Computed values

According to GFN1-xTB (tight binding), orthorhombic ScB₃N₄ (No. 44) (pressurized to 3 GPa) has an atomic volume of 9.0 A^3/atom.